Simulation summary

- a single Ru adatom on Co(0001) with Mg in a quarter of its top layer: RPBE (remark: the added element's arrangement is assumed) distance to the nearest Co atom (at the easiest hop's saddle) 2.22 Å, height above the clean surface's outermost atom (at the easiest hop's saddle) 1.08 Å, Bader charge (at the easiest hop's saddle) -0.74 e, magnitude of its Hirshfeld spin moment (at the easiest hop's saddle) 1.79 μB